Calculated properties

At the r2SCAN level, Yb2CN2Cl2 [C2/m] shows a K0 of 65 GPa.
At the PET-OMAD-S (machine-learned potential) level, AlRbAsH [P6_3mc] (keeping the RbAlPH lattice) shows a K0 of 47 GPa.
At the AM05 level, KHBr2 [R-3m] shows a K0 of 8 GPa.
According to MACE-MPA-0 (machine-learned potential), Cu2NiAl2 [I4/mmm] has a K0 of 146 GPa.
According to SevenNet-l3i5 (machine-learned potential), Ni7Fe2Mn5 [P4/mmm] (remark: doubtful: the cell is unstable against strain in DFT) has a K0 of 186 GPa.
According to MACE-MPA-0 (machine-learned potential), Al3HgIr4 [P4/mmm] (remark: doubtful: it relaxed to a cell whose proportions differ from the given one's by over 8%) has a K0 of 246 GPa.
According to rVV10, Pt2VSSe5 [P3m1] has a K0 of 53 GPa.
At the PBEsol level, SrPdCuAsSb [P4/nmm] shows a K0 of 85 GPa.
According to PET-OMat-S (machine-learned potential), Ni6CoW [Fmmm] has a K0 of 213 GPa.
At the r2SCAN level, HfPd2In [P4/mmm] shows a K0 of 153 GPa.
According to r2SCAN, Sn4La3Ge2 [C2/m] has a K0 of 59 GPa.
At the r2SCAN level, Ta3W [Immm] shows a K0 of 227 GPa.
According to PBEsol, RuBa2LiO6 [Fm-3m] has a K0 of 97 GPa.
At the MACE-MPA-0 (machine-learned potential) level, Ta5Nb2 [I4/mmm] shows a K0 of 188 GPa.
According to PBEsol, Al6AgNiRh4 [C2/m] has a K0 of 184 GPa.
According to PBEsol, WRbCsO4 [I-4] has a K0 of 16 GPa.